- orthorhombic Ag3AsS4 (space group Pmn21), gallium at the arsenic position, 1 in 4: DFT (PBEsol) substitutional energy -0.66 eV
- tetragonal Ti3Co5B2 (space group P4/mbm), neutral interstitial carbon, 40-atom cell, from the pure elements: PET-OMat-S (machine-learned potential) defect formation energy 0.97 eV
- hexagonal Y3RhIn2Al3 (space group P-62m), (10-10) facet, 6.2 Å film: DFT-LDA workfunction 3.57 eV
- rhombohedral Fr3Cu3As2 (space group R-3m), tin at the arsenic position, 1 in 8: DFT (r2SCAN) substitutional energy 1.65 eV
- trigonal Rb2OsF6 (space group P-3m1): hybrid DFT (HSE06) largest single-site spin moment (m_max) 1.687 μ_B
- orthorhombic Ti2CoNiSi2 (space group Pmc21): DFT (PBEsol) Debye temperature ΘD from the average sound velocity 613.9 K
- tetragonal Sr2Zn3InGe4 (space group P-4m2), silicon at the germanium position (site 3 of 3), 12.5% Si: DFT (r2SCAN) a 4.492 angstrom, c 10.61 angstrom, average distance from the impurity site to the 5 nearest atoms 2.626 angstrom, relative variation of the volume per atom -0.736 %
- BiIn2GaS6 (space group P21/m), (010) surface, 5.7 Å film: HISS+SOC (remark: doubtful: it includes the strain energy of another functional's geometry) specific surface energy 0.45 J m-2
- cubic Cd2Si (space group Fm-3m): DFT (PBEsol) calculated band gap 0.00 eV
- trigonal K3Na3Bi2 (space group P3m1), rubidium at the potassium position (next to 4 Bi, 1 K and 6 Na), 1 in 12: hybrid DFT (HSE06) calculated largest energy gap near the Fermi level 0.327 eV, calculated gap between the highest occupied and lowest unoccupied levels 0.327 eV
- tetragonal LaRh2Si2N (space group I4/mmm): hybrid DFT (HSE06) calculated band gap 0.00 eV
- delta-Pd2Al3 (space group P-3m1), (10-10) facet, 14.6 Å film: v2-sregTM DOS near EF (about ±0.2 eV) 0.311 states/eV per atom
- trigonal SrSn2Se3 (space group P-3m1): DFT (r2SCAN) calculated largest energy gap near the Fermi level 0.647 eV, calculated gap between the highest occupied and lowest unoccupied levels 0.647 eV
- orthorhombic AgPS (space group Pnma): HISS calculated Eg^dir 1.398 eV
- monoclinic CoPtCu5 (space group Cm): hybrid DFT (HSE06) DOS near EF (about ±0.4 eV) 0.271 states/eV per atom, degree of spin polarisation around EF -11.88 %, largest single-site spin moment (m_max) 2.223 μ_B
- monoclinic SrLaO4 (space group C2/m): DFT (r2SCAN) heat of formation -2.49 eV/atom
- Zr2Ti4MoN7 (space group P-1), neutral N vacancy (next to 1 Mo, 4 Ti and 1 Zr), 42-atom cell: DFT (r2SCAN) (remark: doubtful: the cells may differ in a second way, such as a distortion that only some of them made, so their differences needn't come from the stated change) DOS near EF (about ±0.4 eV) 0.393 states/eV per atom
- BaCuSn (space group P63/mmc), neutral Sn vacancy, 24-atom cell, from the pure elements: optPBE-vdW (remark: doubtful: it includes the strain energy of another functional's geometry) defect formation energy 1.79 eV
- monoclinic Ga2Ge2O7 (space group P21/c), (010) facet, 9.7 Å film: hybrid DFT (HSE06) conduction band minimum below the vacuum level 5.17 eV
- orthorhombic Mo3W3Ir4Ni2 (space group Imm2): hybrid DFT (HSE06) (remark: doubtful: it includes the strain energy of another functional's geometry) ΔE_mix vs. P-6m2 Mo3Ir2Ni and P-6m2 W3Ir2Ni 0.032 meV atom⁻¹
- tetragonal TiNbSb (space group P4/nmm): hybrid DFT (HSE06) DOS near EF (about ±0.2 eV) 0.353 states/eV per atom
- tetragonal SnHg3S4 (space group I-42m): PET-OMat-S (machine-learned potential) lowest optical phonon frequency at Γ (imaginary shown as negative) 20.64 1/cm
- monoclinic InAl2N3 (space group Cc), (010) facet, 14.6 Å film: DFT (r2SCAN) specific surface energy 2.05 J m-2
- orthorhombic CoCuAl2 (space group Cmme): EAM (force field) (remark: doubtful: it relaxed to a cell whose proportions differ from the given one's by over 8%) cell volume per atom 14.2 Å3/atom